DFT results

Calculations on cubic GaN with 30% cubic AlN, doped with 10^16.5 cm⁻³ Mg and 10^20.7 cm⁻³ In, grown at 1400 °C with anion share 1 and 10^−1 bar of hydrogen, annealed at 800 °C with r2SCAN (remark: hydrogen from H2 or its compound with the anion, whichever gives it the lower chemical potential) yield a Fermi energy ε_F at a temperature of 300 K of 0.229 eV.

Calculations on ZnO, doped with 10^20.7 cm⁻³ Li and 10^17.9 cm⁻³ F, grown at 1000 °C with anion share 0.9 and 10^0 bar of hydrogen, annealed at 900 °C with r2SCAN (remark: hydrogen from H2 or its compound with the anion, whichever gives it the lower chemical potential) yield a Fermi energy ε_F at a temperature of 300 K of 0.00421 eV, an acceptor energy level of 0.234 eV, a log10 of the compensating charge concentration in cm⁻³ of 18.29, a log₁₀ solid solubility (cm⁻³) of 20.82 and a dopant supersaturation of -0.0317 eV.

With r2SCAN, we obtain for cubic GaN, doped with 10^17.5 cm⁻³ Mg, grown at 1200 °C with anion share 1 a Fermi energy ε_F at a temperature of 300 K of 0.159 eV.

Calculations on magnesium-doped c-AlN with a doping level of 10^16.4 cm⁻³, grown in 10^0 bar of hydrogen at 1400 °C (anion share 1) and post-annealed at 1400 °C with r2SCAN (remark: hydrogen from H2 or its compound with the anion, whichever gives it the lower chemical potential) yield a Fermi energy ε_F at a temperature of 300 K of 0.288 eV, an acceptor energy level of 0.300 eV, a log₁₀ solid solubility (cm⁻³) of 19.07 and a dopant supersaturation of -1.71 eV.

With r2SCAN, we obtain for indium-doped GeO2 with a dopant concentration of 10^15 cm⁻³, annealed at 750 °C after growth at 1050 °C, an anion share of 1 and a hydrogen partial pressure of 10^0 bar (remark: hydrogen from H2 or its compound with the anion, whichever gives it the lower chemical potential) a Fermi energy ε_F at a temperature of 300 K of 0.275 eV and an acceptor energy level of 0.112 eV.